We ran HSE06 on r²SCAN geometries on an In atom (bonded to 4 O; to 5 O without the defect; 2.68 Å from the defect) at interstitial H (charge -1; as H on metal; nearest metals Ga at 1.8 Å, In at 2.0 Å, In at 2.7 Å, Ga at 3.2 Å and In at 3.4 Å) in amorphous InGaO_x (In/Ga = 1/2) (remark: such values missed their lab check, which had only other elements; a learned potential made the glass; usually not the lowest form at this charge) and found that its C_Q (e²qQ/h) of ¹¹⁵In is 409 MHz.

When an In atom (bonded to 6 O; 3.88 Å from the defect) at an O vacancy with one H 3.3 Å away (charge -1; as H on metal; the missing O was bonded to 3 In; the metals nearest to the vacant site are In at 1.4 Å, In at 1.9 Å, In at 2.3 Å, In at 3.1 Å and In at 3.8 Å) in In2O3 in the amorphous state is calculated with HSE06 on r²SCAN geometries (remark: such values missed their lab check, which had only other elements; a learned potential made the glass; metals trap two of the electrons, and in HSE06 such forms are almost never as stable as charge +1; the sign means little, as η is near 1), the C_Q (e²qQ/h) of ¹¹⁵In is -160 MHz.

When an In atom (bonded to 5 O; 3.99 Å from the defect) at an O vacancy holding two H (charge +2; as one H on metal and a hydroxyl; the missing O was bonded to 3 Ga; nearest metals Ga at 1.9 Å, Ga at 2.0 Å, Ga at 2.4 Å, In at 3.3 Å and Ga at 3.3 Å) in amorphous InGaO_x (In/Ga = 1/1) is calculated with r²SCAN (remark: such values missed their lab check, which had only other elements; a learned potential made the glass), the C_Q (e²qQ/h) of ¹¹⁵In is -173 MHz and the η_Q is 0.10.

We ran r²SCAN on an In atom (neighbours O at 2.01, 2.10, 2.11 and 2.21 Å; H at 1.75 Å; nearest metal In at 3.16 Å; 1.75 Å from the defect) at an O vacancy holding two H (charge 0; as two H on metals; the missing O was bonded to 3 In and 1 Ga; nearest metals In at 2.1 Å, Ga at 2.2 Å, In at 2.4 Å, In at 2.4 Å and Ga at 3.7 Å) in amorphous phase of In-Ga-Zn-O with 3:2:1 cation stoichiometry (remark: such values missed their lab check, which had only other elements; a learned potential made the glass) and found that its C_Q (e²qQ/h) of ¹¹⁵In is -175 MHz and its η_Q is 0.07.

When an In atom (with a share of the trapped electrons; neighbours O at 2.18, 2.18 and 2.45 Å; nearest metal Zn at 2.77 Å; 3.02 Å from the defect) at interstitial H (charge -1; as a hydroxyl; nearest metals Zn at 2.3 Å, Ga at 2.5 Å, In at 2.7 Å, In at 3.0 Å and Ga at 3.1 Å) in amorphous phase of In-Ga-Zn-O with 2:3:1 cation stoichiometry is calculated with HSE06 on r²SCAN geometries (remark: such values missed their lab check, which had only other elements; a learned potential made the glass; it may ionize in a larger cell; metals trap two of the electrons, and in HSE06 such forms are almost never as stable as charge +1; includes a lasting rearrangement of the glass), the C_Q (e²qQ/h) of ¹¹⁵In is 294 MHz and the η_Q is 0.64.

When an In atom (bonded to 6 O; 3.31 Å from the defect) at interstitial H (charge -1; as a hydroxyl; nearest metals In at 2.5 Å, In at 2.5 Å, In at 2.8 Å, In at 3.0 Å and In at 3.3 Å) in amorphous InGaO_x (In/Ga = 3/1) is calculated with LAK on r²SCAN geometries (remark: such values missed their lab check, which had only other elements; a learned potential made the glass; it may ionize in a larger cell; metals trap two of the electrons, and in HSE06 such forms are almost never as stable as charge +1; includes a lasting rearrangement of the glass), the C_Q (e²qQ/h) of ¹¹⁵In is 157 MHz.

We ran r²SCAN on an In atom (bonded to 5 O; 2.48 Å from the defect) at an O vacancy (charge +2; the missing O was bonded to 4 In; nearest metals In at 2.4 Å, In at 2.5 Å, In at 2.5 Å, In at 2.7 Å and Zn at 3.5 Å) in amorphous InZnO_x (In/Zn = 2/1) (remark: such values missed their lab check, which had only other elements; a learned potential made the glass; the sign means little, as η is near 1) and found that its C_Q (e²qQ/h) of ¹¹⁵In is -234 MHz and its η_Q is 0.96.

We ran r²SCAN on an In atom (bonded to 6 O; 2.81 Å from the defect) at interstitial H (charge +1; as a hydroxyl; nearest metals In at 2.4 Å, In at 2.6 Å, Zn at 2.8 Å, In at 2.8 Å and In at 2.8 Å) in amorphous InZnO_x (In/Zn = 5/1) (remark: such values missed their lab check, which had only other elements; a learned potential made the glass) and found that its C_Q (e²qQ/h) of ¹¹⁵In is 167 MHz and its η_Q is 0.51.

When an In atom (bonded to 6 O; 3.76 Å from the defect) (the higher in coupling of 2 such) at an O vacancy holding two H (charge 0; as two H on metals; the missing O was bonded to 4 In; nearest metals In at 2.1 Å, In at 2.2 Å, In at 2.4 Å, In at 2.6 Å and In at 3.8 Å) in amorphous phase of In-Ga-Zn-O with 3:1:1 cation stoichiometry is calculated with r²SCAN (remark: such values missed their lab check, which had only other elements; a learned potential made the glass; the structure isn't a minimum in HSE06), the C_Q (e²qQ/h) of ¹¹⁵In is 222 MHz and the η_Q is 0.32.

We ran r²SCAN with semicore states on an In atom (bonded to 6 O at 2.08 to 2.44 Å) (the higher in coupling of 2 such) in amorphous InGaO_x (In/Ga = 2/1) (defect-free, melt-quenched sample 6) (remark: such values missed their lab check, which had only other elements; a learned potential made the glass; the sign means little, as η is near 1) and found that its C_Q (e²qQ/h) of ¹¹⁵In is 309 MHz.

When an In atom (bonded to 4 O and 1 H; to 5 O without the defect; 1.93 Å from the defect) at an O vacancy with one H 2.2 Å away (charge -1; as H on metal; the missing O was bonded to 1 In, 1 Ga and 2 Zn; the metals nearest to the vacant site are Ga at 1.7 Å, Zn at 1.8 Å, Zn at 2.3 Å, In at 2.4 Å and Zn at 2.9 Å) in amorphous InGaZnO4 quenched at 3 K/ps is calculated with HSE06 on r²SCAN geometries (remark: such values missed their lab check, which had only other elements; a learned potential made the glass; metals trap two of the electrons, and in HSE06 such forms are almost never as stable as charge +1), the C_Q (e²qQ/h) of ¹¹⁵In is 261 MHz.

We ran LAK on r²SCAN geometries on an In atom (bonded to 6 O at 2.06 to 2.36 Å) in amorphous phase of In-Ga-Zn-O with 4:1:1 cation stoichiometry (defect-free, melt-quenched sample 6) (remark: such values missed their lab check, which had only other elements; a learned potential made the glass) and found that its C_Q (e²qQ/h) of ¹¹⁵In is 93 MHz.

When an In atom (bonded to 5 O; 3.14 Å from the defect) at an O vacancy with one H 3.7 Å away (charge -1; as H on metal; the missing O was bonded to 1 In, 1 Ga and 1 Zn; the metals nearest to the vacant site are In at 2.2 Å, In at 2.6 Å, Ga at 3.3 Å, Zn at 3.6 Å and Ga at 3.8 Å) in amorphous phase of In-Ga-Zn-O with 2:1:1 cation stoichiometry is calculated with r²SCAN (remark: such values missed their lab check, which had only other elements; a learned potential made the glass; it may ionize in a larger cell; metals trap two of the electrons, and in HSE06 such forms are almost never as stable as charge +1; includes a lasting rearrangement of the glass), the C_Q (e²qQ/h) of ¹¹⁵In is 307 MHz and the η_Q is 0.84.

When an In atom (bonded to 5 O at 2.08 to 2.37 Å) in amorphous phase of In-Ga-Zn-O with 10:1:1 cation stoichiometry (defect-free, melt-quenched sample 7) is calculated with r²SCAN with semicore states (remark: such values missed their lab check, which had only other elements; a learned potential made the glass), the C_Q (e²qQ/h) of ¹¹⁵In is 251 MHz.

When an In atom (bonded to 5 O at 2.00 to 2.31 Å) in amorphous In-Ga-Zn oxide (In:Ga:Zn = 1:3:6) (defect-free, quenched sample 8) is calculated with LAK on r²SCAN geometries (remark: such values missed their lab check, which had only other elements; a learned potential made the glass), the C_Q (e²qQ/h) of ¹¹⁵In is -373 MHz.

When an In atom (bonded to 5 O; 3.96 Å from the defect) at an O vacancy (charge +2; the missing O was bonded to 3 Ga; nearest metals Ga at 1.7 Å, Ga at 2.3 Å, Ga at 2.3 Å, Ga at 3.4 Å and Ga at 3.6 Å) in amorphous phase of In-Ga-Zn-O with 1:4:1 cation stoichiometry is calculated with HSE06 on r²SCAN geometries (remark: such values missed their lab check, which had only other elements; a learned potential made the glass), the C_Q (e²qQ/h) of ¹¹⁵In is 216 MHz.

We ran r²SCAN on an In atom (bonded to 5 O; 3.43 Å from the defect) at an O vacancy with one H 2.3 Å away (charge -1; as H on metal; the missing O was bonded to 1 In and 3 Zn; the metals nearest to the vacant site are In at 1.5 Å, Zn at 1.7 Å, Zn at 1.9 Å, Zn at 2.4 Å and Zn at 3.4 Å) in amorphous InZnO_x (In/Zn = 1/1) (remark: such values missed their lab check, which had only other elements; a learned potential made the glass; it may ionize in a larger cell; metals trap two of the electrons, and in HSE06 such forms are almost never as stable as charge +1) and found that its C_Q (e²qQ/h) of ¹¹⁵In is 365 MHz and its η_Q is 0.45.

When an In atom (bonded to 5 O; to 4 O without the defect; 2.52 Å from the defect) at interstitial H (charge -1; as a hydroxyl; nearest metals In at 2.5 Å, In at 2.5 Å, Zn at 2.9 Å, In at 2.9 Å and Zn at 3.0 Å) in amorphous phase of In-Ga-Zn-O with 2:1:3 cation stoichiometry is calculated with LAK on r²SCAN geometries (remark: such values missed their lab check, which had only other elements; a learned potential made the glass; metals trap two of the electrons, and in HSE06 such forms are almost never as stable as charge +1; includes a lasting rearrangement of the glass), the C_Q (e²qQ/h) of ¹¹⁵In is -138 MHz.

We ran r²SCAN on an In atom (bonded to 6 O; 3.65 Å from the defect) at interstitial H (charge -1; as H on metal; nearest metals Zn at 1.6 Å, Zn at 2.4 Å, Zn at 2.4 Å, Zn at 2.7 Å and Zn at 3.2 Å) in amorphous InZnO_x (In/Zn = 1/3) (remark: such values missed their lab check, which had only other elements; a learned potential made the glass; usually not the lowest form at this charge; includes a lasting rearrangement of the glass) and found that its C_Q (e²qQ/h) of ¹¹⁵In is 186 MHz and its η_Q is 0.62.

When an In atom (bonded to 5 O at 2.00 to 2.39 Å) in amorphous phase of In-Ga-Zn-O with 1:2:1 cation stoichiometry (defect-free, melt-quenched sample 5) is calculated with LAK on r²SCAN geometries (remark: such values missed their lab check, which had only other elements; a learned potential made the glass; the sign means little, as η is near 1), the C_Q (e²qQ/h) of ¹¹⁵In is 403 MHz.

When an In atom (bonded to 5 O at 2.04 to 2.36 Å) in amorphous phase of In-Ga-Zn-O with 5:1:3 cation stoichiometry (defect-free, melt-quenched sample 6) is calculated with r²SCAN with semicore states (remark: such values missed their lab check, which had only other elements; a learned potential made the glass), the C_Q (e²qQ/h) of ¹¹⁵In is -190 MHz.

When an In atom (bonded to 5 O at 2.09 to 2.18 Å) in amorphous phase of In-Ga-Zn-O with 5:1:6 cation stoichiometry (defect-free, melt-quenched sample 5) is calculated with r²SCAN with semicore states (remark: such values missed their lab check, which had only other elements; a learned potential made the glass), the C_Q (e²qQ/h) of ¹¹⁵In is 198 MHz.

When an In atom (bonded to 6 O; 3.60 Å from the defect) at interstitial H (charge -1; as H on metal; nearest metals Zn at 1.7 Å, In at 1.8 Å, In at 2.8 Å, In at 2.8 Å and Ga at 3.4 Å) in amorphous phase of In-Ga-Zn-O with 3:1:2 cation stoichiometry is calculated with HSE06 on r²SCAN geometries (remark: such values missed their lab check, which had only other elements; a learned potential made the glass; usually not the lowest form at this charge; the sign means little, as η is near 1), the C_Q (e²qQ/h) of ¹¹⁵In is -199 MHz.

We ran HSE06 on r²SCAN geometries on an In atom (bonded to 5 O and 1 H; to 5 O without the defect; 2.24 Å from the defect) at interstitial H (charge -1; as H on metal; nearest metals In at 1.9 Å, Zn at 2.0 Å, In at 2.2 Å, In at 3.2 Å and In at 3.2 Å) in amorphous In-Zn oxide (In:Zn = 1:2) (remark: such values missed their lab check, which had only other elements; a learned potential made the glass; usually not the lowest form at this charge) and found that its C_Q (e²qQ/h) of ¹¹⁵In is -243 MHz.